First-principles data

NiAl in Pm-3m, in tension along [111], other stresses relaxed by r²SCAN (remark: past the first instability in r2SCAN) → interatomic distance of the most elongated Ni-Al neighbor pair at 15% strain in tension 2.849 Å, interatomic distance of the most elongated Ni-Al neighbor pair at 17.5% strain in tension 2.911 Å, interatomic distance of the most elongated Ni-Al neighbor pair at 20% strain in tension 2.973 Å, interatomic distance of the most elongated Ni-Al neighbor pair at 22.5% strain in tension 3.035 Å, interatomic distance of the most elongated Ni-Al neighbor pair at 25% strain in tension 3.097 Å, interatomic distance of the most elongated Ni-Al neighbor pair at 27.5% strain in tension 3.158 Å